We ran PBEsol on r2SCAN geometries on dissolved Ag in RuTi (space group Pm-3m) (rich limits set by the pure elements or spontaneous vacancies, ignoring other compounds) (remark: the same calculation in r2SCAN missed its lab check; may not be converged with the cell's size; this route is in doubt) and found that its equilibrium activation energy of diffusion by Ti vacancies, from its most stable site (Ru-rich) is 5.20 eV and its equilibrium activation energy of diffusion by Ti vacancies, from its most stable site (Ti-rich) is 8.41 eV.
We ran PBEsol on r2SCAN geometries on solute Os atoms in TiSi2 (space group No. 63) (rich limits set by the pure elements or spontaneous vacancies, ignoring other compounds) (remark: the same calculation in r2SCAN missed its lab check; this route is in doubt) and found that its equilibrium activation energy of diffusion by Ti vacancies, from its most stable site (Ti-rich) is 10.32 eV and its equilibrium activation energy of diffusion by Ti vacancies, from its most stable site (Si-rich) is 5.28 eV.
We ran PBEsol on r2SCAN geometries on solute Cr atoms in Ti2N (space group No. 136) (rich limits set by the pure elements or spontaneous vacancies, ignoring other compounds) (remark: the same calculation in r2SCAN missed its lab check) and found that its equilibrium activation energy of diffusion by Ti vacancies, from its most stable site (Ti-rich) is 6.65 eV and its equilibrium activation energy of diffusion by Ti vacancies, from its most stable site (N-rich) is 4.44 eV.
We ran PBEsol on r2SCAN geometries on solute Os atoms in TiN (space group No. 225) (rich limits set by the pure elements or spontaneous vacancies, ignoring other compounds) (remark: the same calculation in r2SCAN missed its lab check) and found that its equilibrium activation energy of diffusion by Ti vacancies, from its most stable site (Ti-rich) is 5.97 eV, its equilibrium activation energy of diffusion by N vacancies, from its most stable site (Ti-rich) is 4.53 eV, its equilibrium activation energy of diffusion by Ti vacancies, from its most stable site (N-rich) is 3.43 eV and its equilibrium activation energy of diffusion by N vacancies, from its most stable site (N-rich) is 12.15 eV.
When solute Ir atoms in Ti5Si3 (space group No. 193) (rich limits set by the pure elements or spontaneous vacancies, ignoring other compounds) is calculated with DFT (r2SCAN) (remark: this method missed its lab check), the equilibrium activation energy of diffusion by Ti vacancies, from its most stable site (Ti-rich) is 6.94 eV and the equilibrium activation energy of diffusion by Ti vacancies, from its most stable site (Si-rich) is 4.27 eV.